Computed values

| Formula | Space group | System | Theory | Remark | Result |
|---|---|---|---|---|---|
| ErBi2O4I | P4/mmm | - | r2SCAN | - | strongest infrared line 257 cm-1; strongest infrared line's intensity 4628 km/mol; total infrared intensity 7464 km/mol; highest polar longitudinal frequency 526 cm-1 |
| HfCa₂O₄ | #55 | p-type transport | HSE06 + SOC | - | Seebeck coefficient at 600 K (doping 1e+18 per cm³) 756 μV/K; Seebeck coefficient at 600 K (doping 1e+19 per cm³) 558 μV/K; Seebeck coefficient at 600 K (doping 1e+20 per cm³) 361 μV/K; Seebeck coefficient at 600 K (doping 1e+21 per cm³) 172 μV/K |
| Zn₂GeSiP₄ | #82 | p-type transport | HSE06 + SOC | - | highest power factor over relaxation time (300 K) 17 ×10¹⁰ W/(m K² s); highest power factor over relaxation time (600 K) 48 ×10¹⁰ W/(m K² s); highest power factor over relaxation time (900 K) 82 ×10¹⁰ W/(m K² s) |
| SnSrOTe | #62 | temp. 600 K | r2SCAN+rVV10 | - | frequency below which heat is carried in 100 nm grains (50%) 34 cm-1; frequency below which heat is carried in 100 nm grains (90%) 136 cm-1 |
| InSnF3 | Cm | - | HSE06 | - | electronic permittivity 4.13; refractive index 2.03; birefringence 0.105; reflectance below the gap 0.116; electronic polarisability 11.7 Å³ per formula unit |
| CuHgInTe3 | Cm | electrons | r2SCAN + SOC | The undoped crystal's own electrons and holes change the coefficient by 10 μV/K or more up to 10¹⁸ per cm³ at 300 K, up to 10¹⁸ at 600 K and up to 10¹⁹ at 900 K, and the second set's often at heavier doping and lower temperature too. Those values hang on the gap, and on giving electrons and holes the same relaxation time. r2SCAN usually makes a gap too narrow. HSE06 gives these bands a gap of 0.34 eV | Seebeck coefficient at 300 K (doping 1e+18 per cm³) -91 μV/K; Seebeck coefficient at 300 K (doping 1e+19 per cm³) -45 μV/K |
| SnZnAsP | #160 | - | r2SCAN + SOC | The undoped crystal's own electrons and holes change the coefficient by 10 μV/K or more up to 10¹⁹ per cm³ at 600 K and up to 10¹⁹ at 900 K, and the second set's often at heavier doping and lower temperature too. Those values, of which some even have their sign reversed, hang on the gap, and on giving electrons and holes the same relaxation time. r2SCAN usually makes a gap too narrow. HSE06 gives these bands a gap of 0.57 eV | undoped Seebeck coefficient (300 K) -235 μV/K; undoped Seebeck coefficient (600 K) -143 μV/K; undoped Seebeck coefficient (900 K) -132 μV/K |
| Nb₂MgBa₃O₉ | #164 | - | r2SCAN | - | mean longitudinal polar phonon 71 meV |
| ordered Mg₀.₉₃₇₅Zn₀.₀₆₂₅O | #123 | conduction electrons | r2SCAN + SOC | - | Seebeck coefficient at 600 K (doping 1e+18 per cm³) -456 μV/K; Seebeck coefficient at 600 K (doping 1e+19 per cm³) -262 μV/K; Seebeck coefficient at 600 K (doping 1e+20 per cm³) -99 μV/K |
| CdCu₂SiSe₂S₂ | #42 | - | r2SCAN | - | mean phonon frequency (Cu) 113 cm-1; mean phonon frequency (Cd) 95 cm-1; mean phonon frequency (Si) 363 cm-1; mean phonon frequency (Se) 163 cm-1; mean phonon frequency (S) 270 cm-1 |
| Rh₄InLiO₈ | #216 | conduction electrons | HSE06 + SOC | - | Seebeck coefficient at 900 K (doping 1e+18 per cm³) -656 μV/K; Seebeck coefficient at 900 K (doping 1e+19 per cm³) -458 μV/K; Seebeck coefficient at 900 K (doping 1e+20 per cm³) -264 μV/K; Seebeck coefficient at 900 K (doping 1e+21 per cm³) -100 μV/K |
| GaTb₃O₆ | #36 | - | r2SCAN | - | highest polar longitudinal frequency 683 cm-1 |
| BiTeO₄ | #9 | - | r2SCAN | - | electronic permittivity 5.27; ionic permittivity 29.0; refractive index 2.30; birefringence 0.155; reflectance below the gap 0.155; electronic polarisability 11.8 Å³ per formula unit |
| YSc₃B₄O₁₂ | #2 | p-type transport | r2SCAN + SOC | - | Seebeck coefficient at 600 K (doping 1e+18 per cm³) 807 μV/K; Seebeck coefficient at 600 K (doping 1e+19 per cm³) 609 μV/K; Seebeck coefficient at 600 K (doping 1e+20 per cm³) 411 μV/K; Seebeck coefficient at 600 K (doping 1e+21 per cm³) 217 μV/K |
| Fe₂Ca₁₁N₁₀ | #8 | - | r2SCAN | - | rms displacement at 298 K (Ca, a) 0.092 Å; rms displacement at 298 K (Ca, b) 0.097 Å; rms displacement at 298 K (Ca, c) 0.093 Å; rms displacement at 298 K (Fe, a) 0.077 Å; rms displacement at 298 K (Fe, b) 0.071 Å; rms displacement at 298 K (Fe, c) 0.079 Å |
| K₂SbB₃O₈ | #14 | - | r2SCAN | - | isochoric specific heat at 298 K 0.607 J/(g K) |